Computed values

pre-reaction complex of the gas-phase protolysis MoCl$_{2}$F$_{2}$ + HF → MoClF$_{3}$ + HCl, spin triplet by r2SCAN-D4//ωB97X-D3(BJ) (remark: not checked against measurements) -> enthalpy minus the summed enthalpies of the isolated reactants, all at 298 K -41.1 kJ/mol
rutile-type TiO$_{2}$ with 2 substitutional Al on the Ti sublattice and 1 vacancy on the O sublattice per 8-formula-unit cell, lowest-energy configuration found, (101) film coherently strained to MoO$_{2}$, space group P1 by r2SCAN+rVV10 (remark: not checked against measurements; the film keeps a shear from its dopants' order) -> in-plane strain ε$_{a}$ imposed through the basal lattice constant (tensile > 0) 6.94 %, in-plane strain imposed via lattice parameter c (positive = tensile) -5.85 %
wurtzite AlN (space group P63mc), K on Al's site, charge +1, spin 3/2, about C3v symmetry by PBEsol on HSE06 geometries (remark: a state with opposed spins is lower; the ground state is unsure) -> N↑ − N↓ summed over all Al atoms 0.05 electrons, N↑ − N↓ summed over all K atoms 0.14 electrons, N↑ − N↓ summed over all N atoms 2.81 electrons
amorphous In-Ga-Zn oxide (In:Ga:Zn = 1:1:4), Ga atom (neighbours O at 1.83, 1.84 and 1.86 Å; H at 1.65 Å; nearest metal Zn at 3.08 Å; 1.65 Å from the defect) at an O vacancy holding one H (charge +1; as H on metal; the missing O was bonded to 1 Ga and 2 Zn; nearest metals Ga at 1.8 Å, Zn at 2.1 Å, Zn at 2.8 Å, Zn at 3.2 Å and Zn at 3.3 Å) by r²SCAN (remark: such values missed their lab check; a learned potential made the glass) -> NQCC C_Q for Ga-71 -5.4 MHz, electric field gradient asymmetry parameter 0.30
all-amorphous Al$_{2}$O$_{3}$-on-InGaZn$_{4}$O$_{7}$ stack, O atom (bonded to 2 Zn at 1.89 to 1.96 Å and 1 In at 2.01 Å; 4.7 Å from the defect's centre; 6.3 Å into the amorphous InGaZn4O7 from the interface) at N on O's site with added H (charge 0; 6.8 Å into the amorphous InGaZn4O7 from the interface) in a stack by HSE06 (remark: one small model of the interface; includes a wider rearrangement of the stack) -> net charge on O from ground-state IAO population analysis -1.19 e
Pd at the Rh(111)/α-Al$_{2}$O$_{3}$(0001) coincidence interface with Al-terminated α-Al$_{2}$O$_{3}$, substitutional at the Rh site under greatest compression, 0.75 nm² per solute, 3:1 supercell matching, rotation 30°, in-plane strain in Al$_{2}$O$_{3}$ of -2.2% and -2.2% by r²SCAN (remark: not checked against measurements; an idealized interface, with no sites tried inside the Al2O3; the cell's two interfaces act on each other across the thin layer; the host has moments that may be an artifact) -> impurity segregation energy with respect to the substitutional position in bulk Rh (negative = attractive) -0.19 eV
the reaction Ru(EtCp)* + O* → Ru(cyclo[C(CHCH3)CHCHCHCH])* + OH* on Ru(10-11) by harmonic transition-state theory on r2SCAN+rVV10//rev-vdW-DF2 (remark: the same calculation in rev-vdW-DF2 missed its lab check on barriers; an adsorbate's ring lies on the surface, and has nearly left its metal; the barrier may be too low, as DFT didn't follow the whole path) -> log10(k$_{rev}$/s⁻¹) at 300 °C, per site at unit coverages 0.4
gaseous IrClBr, name: bromochloroiridium by binary-encounter-Bethe (BEB) theory on G0W0 levels//ωB97X-D3(BJ) (remark: not checked against measurements) -> maximum total electron ionization cross section σ$_{max}$ 13.5 Å², electron energy at which the ionization cross section peaks 68 eV
Si vacancy near the interface in a HfO$_{2}$/SiO$_{2}$/Si(110) stack, 4.4 Å into the Si from interface 4, the lower (110) face of Si against SiO2, at a site bonded to 4 Si by HISS (remark: one site in one model; a nearby site is lower; a lower state of another sort isn't counted; a broken-symmetry spin state; the same calculation in HSE06 missed its lab check) -> energy of the +1/0 charge transition level above the valence-band maximum of silicon 0.20 eV, energy of the 0/-1 charge transition level above the valence-band maximum of silicon 1.07 eV
the gas-phase dissociative electron attachment e⁻ + ZrH(vinyl)3 → Zr(vinyl)3⁻ (rearranged) + H by ωB97M-V//ωB97X-D3(BJ) (remark: not checked against measurements; a ground state's spin is unsure) -> thermochemical threshold at 0 K 2.68 eV
the aqueous cleavage of the Hf-N bond of Hf(OH)3-NH2 (a cluster model of the oxidised surface of a nitride of Hf) by HF2⁻, 3 further explicit waters, etchant at 1 mol/L, a path on which the metal first binds the new group by PBE0-D3(BJ)/SMD//B3LYP-D4 (remark: this method missed its lab check; includes the metal's uptake of water; the metal may hold too few waters) -> Gibbs free energy of association of the separated reactants into the reactant complex at 25 °C -98.0 kJ/mol, ΔG$_{TS1}$ relative to the sum of the isolated reactants (Hf–F bond making, T = 25 °C) -61.0 kJ/mol, ΔG for forming the first intermediate, with the bond unbroken and a new non-water ligand on the metal, from the separate reactants at 25 °C -135.0 kJ/mol, Gibbs energy at 25 °C of the second transition state, where the hafnium–fluorine bond forms, referenced to infinitely separated reactants -100.4 kJ/mol, ΔG of the second intermediate vs. separated reactants (bond intact, new ligand other than H2O on the metal, 25 °C) -164.8 kJ/mol, free energy at 25 °C of the third activated complex (cleavage of the Hf-N bond) with the separated reactants taken as zero -114.0 kJ/mol
9.7 nm⁻² geminal-silanol α-quartz SiO$_{2}$(0001) modified by 0.7 nm⁻² HF, recoil ejection of H2O from the surface, centre-of-mass kick of 0.7894 eV on H$_{2}$O away from the surface along its normal, not covalently bonded, O lying 0.68 Å below the highest atom, 1.44 nm² cell, 0 K, single run by r2SCAN molecular dynamics (remark: may be off, as the trajectory didn't conserve energy well) -> perpendicular kinetic energy E$_{⊥}$ of H$_{2}$O at 17.8 fs 0.69 eV, perpendicular kinetic energy E$_{⊥}$ of H$_{2}$O at 37.3 fs 0.52 eV, perpendicular kinetic energy E$_{⊥}$ of H$_{2}$O at 61.3 fs 0.36 eV, perpendicular kinetic energy E$_{⊥}$ of H$_{2}$O at 88.3 fs 0.25 eV
Al$_{2}$Pt (space group No. 225), oxygen in an interstitial position, p(O$_{2}$) = 1 bar, compound formation neglected by RPBE on rescaled r2SCAN geometries (remark: not checked against measurements; the lowest interstitial has a host atom off its site, which may take a high barrier to reach; in the undisturbed crystal it would dissolve less, bind to vacancies more strongly and perhaps move faster; beyond the dilute limit, so only a formal value) -> log10 of the oxygen solubility (atoms per host atom) at 100 °C 19.9, log10 of the oxygen solubility (atoms per host atom) at 400 °C 9.6, log10 of the oxygen solubility (atoms per host atom) at 800 °C 4.9
reaction cyclo[C(CHCH$_{2}$)CCHCHCH]* → cyclo[C(CHCH$_{2}$)CCCHCH]* + H* on Al-terminated NiAl(100) by harmonic transition-state theory on rev-vdW-DF2 (remark: this method missed its lab check on barriers) -> lg(k$_{fwd}$/s⁻¹) at 200 °C 1.4, lg(k$_{fwd}$/s⁻¹) at 300 °C 3.5, lg(k$_{fwd}$/s⁻¹) at 400 °C 5.0, log10(k$_{rev}$/s⁻¹) at 300 °C, per site at unit coverages 1.8
SnS$_{2}$ monolayer on a polar CuBiP$_{2}$S$_{6}$ monolayer, polar layer strained into a √3×√3 on 1×1 coincidence cell at 30° rotation, its side without copper facing SnS$_{2}$ and its dipole pointing the opposite way by HSE06-D3(BJ) on r2SCAN+rVV10 geometries (remark: not checked against measurements) -> electrostatic potential step ΔV (upper minus lower vacuum) -0.320 V
Ti$_{2}$CN (space group No. 141), cadmium diffusion by exchange with a vacancy, ordered compound, not a random alloy, X_Ti–V_Ti pair (X = migrating atom) by RPBE on r2SCAN geometries (remark: the same calculation in r2SCAN missed its lab check; diffusion in real samples may be far faster) -> activation energy of diffusion with equilibrium vacancies, referenced to bulk Ti 9.05 eV
non-crystalline In-Ga oxide of metal composition In:Ga = 1:1, O atom (bonded to 2 In and 1 Ga; 3.14 Å from the defect) at an O vacancy holding two H (charge 0; as two H on metals; the missing O was bonded to 3 In and 1 Ga; nearest metals In at 1.9 Å, In at 2.1 Å, Ga at 2.4 Å, In at 2.5 Å and In at 3.9 Å) by r²SCAN (remark: not checked against measurements; a learned potential made the glass; with the core hole its sign may differ) -> initial-state O 1s core-level binding energy shift relative to the O average in the defect-free film 0.08 eV, initial-state contribution to the O 1s binding energy shift, referenced to the same atom with no defect present 0.03 eV
c-Si, beryllium in an interstitial position, charge +1, spin 1/2, about D3d symmetry, nucleus: Si with 4 Si at 2.35 to 2.36 Å, 5.25 Å from the atom with the most spin, mean of 6 alike by HSE06 -> N↑ − N↓ in the atom's Voronoi cell 0.005 electrons, site-projected net spin of s character (PAW sphere) 0.001 electrons, spin-up minus spin-down p occupation in the atom's PAW sphere 0.001 electrons
alpha-Ge, phosphorus-vacancy complex, spin-polarized, total moment 1 μB at charge state -2 and 0 μB at charge state -3 by HISS -> total mass-weighted distortion ΔQ (-2/-3) 2.76 amu^½ Å, largest atom displacement on changing charge state, -2/-3 0.13 Å
monoclinic HfO2 (space group P21/c), Ca on Hf's site next to Sn on Hf's site, charge -1, spin 1/2, about C1 symmetry, nucleus: Hf with 7 O at 2.03 to 2.28 Å, 3.84 Å from the atom with the most spin by DD-PBE0 on HSE06 geometries (remark: this charge is never the stable one) -> N↑ − N↓ in the atom's Voronoi cell 0.001 electrons
a free-standing (001) film of 6 cation layers cut from polar orthorhombic (Pca21) ZrO2, polar axis c, 1×2 cell, with 2 × (OH⁻ added on the positive face and H⁺ added on the negative face), doped with 1 La for Zr and 1 interstitial H per 53 Å² cell, dopants in the middle layers by PBEsol on r2SCAN+rVV10 geometries (remark: not checked against measurements; includes a rearrangement of a face) -> ΔE$_{sol}$ (host + hexagonal La$_{2}$O$_{3}$ + H$_{2}$O → doped host + monoclinic ZrO$_{2}$) -0.306 eV per La
ZrHfO$_{4}$ (space group No. 7), complex formed by substitutional fluorine on the oxygen site and substitutional aluminum on the hafnium site, polar orthorhombic phase, Hf and Zr in alternate (001) planes, charge +1, spin 1/2, on the O site with 2 Hf and 1 Zr at a mean 2.11 Å, about C1 symmetry, nucleus: O with 2 Hf at 2.01 to 2.20 Å and 1 Zr at 2.16 Å, 2.72 Å from the atom with the most spin by HSE06 (remark: a lower, rearranged state exists) -> spin-up minus spin-down p occupation in the atom's PAW sphere 0.028 electrons
aqueous equilibrium [Ce(H2O)8]³⁺ + C2F3O2⁻ ⇌ [Ce(C2F3O2)(H2O)8]²⁺, ligand, in any protonation state: trifluoroacetate by PBE0-D3(BJ)/SMD//B3LYP-D4 with no outer waters (remark: the same calculation in ωB97M-V/SMD missed its lab check; the method's mean absolute error on like measurements is 10.0 log units) -> common logarithm of the equilibrium binding constant at 25 °C 1.3
non-crystalline In-Ga oxide of metal composition In:Ga = 1:2, O atom (neighbours Ga at 1.85 Å (which has 5 O), Ga at 1.89 Å (5 O), In at 2.28 Å (5 O)), pristine, quenched model 3, 1 eV broadening, energies calibrated against the measured ZnO peak by r2SCAN with half a core hole (remark: such values missed their lab check; a learned potential made the glass) -> rising-edge energy at 0.25 Mb in the O K-edge absorption spectrum 532.54 eV, absorption-weighted mean photon energy ⟨E⟩ at the O K edge from 528 to 548 eV 539.09 eV, position of the 1st of 3 absorption peaks at the O K edge 536.0 eV, O K-edge absorption peak energy (2nd of 3 peaks) 538.2 eV, oxygen K-edge NEXAFS peak position (3rd peak out of 3) 544.3 eV
the reaction AlCl3* → AlCl2* + Cl* on Al-terminated Al3Ti(110) precovered with 8.6 Br per nm², 1.4 nm² cell by r2SCAN+rVV10//rev-vdW-DF2 (remark: the same calculation in rev-vdW-DF2 missed its lab check on clean surfaces' barriers; the layer has a lower arrangement that the search missed; the surface itself rearranges; the layer rearranges into a higher form than its reference, and a lower one may exist; may include a further rebuilding of the surface; only an estimate, as no saddle converged) -> E$_{TS}$ relative to the gas-phase reactant 0.47 eV
hexagonal La$_{2}$O$_{3}$ (space group No. 164), complex formed by an oxygen-site vacancy and substitutional aluminum on the lanthanum site, charge -1, spin 1/2, on the O site with 4 La at a mean 2.39 Å, about Cs symmetry, nucleus: O with 4 La at 2.33 to 2.43 Å, 2.43 Å from the atom with the most spin, mean of 2 alike by r2SCAN on HSE06 geometries (remark: in a test radical the isotropic part was over 25% off the all-electron value) -> isotropic hyperfine interaction with the oxygen-17 nucleus -4.44 MHz, axial component of the ¹⁷O hyperfine tensor, (A∥ − A$_{iso}$)/2 -3.90 MHz
AlSb (100) (space group No. 216), slab thickness 18.5 Å, surface cell 1×1, ions relaxed, plane spacing d = 1.54 Å at the cut, as-cut terminations Al and Sb, Sb side, Al atom at depth 1.54 Å (outermost atom at 0) by r²SCAN (remark: the clean faces are a reconstruction, which may need heat to form; may depend on the slab's thickness) -> outward displacement from the ideal bulk position 0.02 Å, displacement parallel to the surface from the ideal bulk site 0.00 Å, Bader effective charge Q 1.66 e, shortest Al-Sb interatomic distance 2.67 Å
XeF$_{2}$/bixbyite-Y$_{2}$O$_{3}$(111) (clean surface), intact molecule, surface coverage 0.52 nm^-2 by ωB97M-V//r2SCAN+rVV10 (remark: not checked against measurements; at best metastable, as a reacted form is lower in r2SCAN+rVV10) -> E$_{ads}$ (negative for stable adsorption) -0.48 eV
ferroelectric Pca2_1 HfO$_{2}$(001) film sandwiched between Ti-terminated TiN(111) electrodes under short-circuit conditions, 8 cation planes thick, rock-salt TiN strained to fit the film, abrupt single-domain model, polarization counted from cubic fluorite, with 1 O removed for each outermost cation at its top interface by r2SCAN+rVV10 (remark: not checked against measurements; an energy is sensitive to spin) -> energy of the up-polarized state relative to the down-polarized state -0.11 J m-2
W atom dissolved interstitially in amorphous HfAl$_{2}$O$_{5}$, total charge +1, E$_{F}$ halfway between the band edges, sample mean over cells with the metal at each cell's lowest-energy site by DD-PBE0 on r2SCAN geometries (remark: not checked against measurements; a learned potential made the glass; the glass settled further in some cells) -> solution energy (atomic W reference) -3.45 eV
ZrN (space group No. 225), under uniaxial tension along [111], all other stress components relaxed by RPBE (remark: past the first instability in r2SCAN) -> true stress at 35% tensile strain 79.2 GPa, true stress at 37.5% tensile strain 81.0 GPa, true stress at 40% tensile strain 82.0 GPa, true stress at 42.5% tensile strain 82.4 GPa, true stress at 45% tensile strain 81.7 GPa, true stress at 47.5% tensile strain 80.2 GPa
non-crystalline Ga-Zn oxide of metal composition Ga:Zn = 1:5, Zn atom (neighbours O at 1.92, 1.97 and 2.07 Å; H at 1.61 Å; nearest metal Zn at 2.76 Å; 1.61 Å from the defect) at interstitial H (charge -1; as H on metal; nearest metals Zn at 1.6 Å, Zn at 1.7 Å, Zn at 2.7 Å, Zn at 2.9 Å and Zn at 3.0 Å) by r²SCAN (remark: not checked against measurements; a learned potential made the glass; usually not the lowest form at this charge; includes a lasting rearrangement of the glass; without the cell's charged background, about 0.2 eV higher per unit of positive charge; with the core hole its sign may differ) -> initial-state Zn 1s core-level binding energy shift relative to the Zn average in the defect-free film 0.67 eV, initial-state contribution to the Zn 1s binding energy shift, referenced to the same atom with no defect present 0.44 eV